Li5TaO5 (space group C2/m), Mg on Li's site, site 4i at 0.29 0 0.15 by r2SCAN with HSE06 band edges (remark: further charges may be stable) -> zero-phonon line energy E_ZPL for capture of a hole by the defect with charge 0 4.70 eV, Franck-Condon shift dFC for capture of a hole by a center of charge 0 0.62 eV, mean phonon energy of the q → q + 1 hole-capture transition with q = 0 91 meV, lower limit on the Huang–Rhys factor for hole capture by a center of charge 0 6.8, classical energy barrier for hole capture by multiphonon emission at charge 0 6.71 eV, peak photon energy emitted if hole capture by the 0 charge state is radiative 4.08 eV
LuWO4Cl (space group P-1), (111) surface, ending in LuO over OCl, from the bulk band edges by HSE -> valence band maximum below the vacuum level 7.6 eV
GaZn₂RuBa (001) surface (space group P4/mmm), RuZn₂-terminated, with BaGa beneath by r²SCAN -> workfunction 4.2 eV
BaSr3Ti4O12 (space group P4/mmm), (101) surface, ending in half a plane of SrO over TiO2, SrO, TiO2 and BaO, from the bulk band edges by HSE -> E_vac − E_CBM 2.4 eV
TaSbO₄ (010) surface (space group Pnna), terminated by a half layer of Sb, with O beneath, from the bulk band edges by HSE -> valence band maximum below the vacuum level 5.9 eV
zinc-blende gallium(III) arsenide, vacancy-mediated magnesium diffusion on the gallium sublattice, q = -4 by r²SCAN (remark: The guest and the vacancy have formal charges of one sign, so they may repel, and be kept together only by the definition; In r2SCAN a form with the empty site further from the guest, or the host further rearranged, lies up to 0.2 eV below the lowest compact form; The r2SCAN search in 216 sites also met a path whose top is at only about 1.8 eV; this method missed its lab check) -> 3D migration barrier 2.11 eV
IrLa₂O₅ (121) surface (space group I4/m), O-terminated, with O and LaIrO beneath, from the bulk band edges by r²SCAN -> E_vac − E_CBM 4.3 eV
melilite-type ZnBa₂Ge₂O₇, lanthanum-for-barium substitution by r2SCAN with HSE06 band edges (remark: further charges may be stable) -> (+1/−1) defect level above the top of the valence band 4.26 eV, (+1/−1) defect level below the bottom of the conduction band 0.78 eV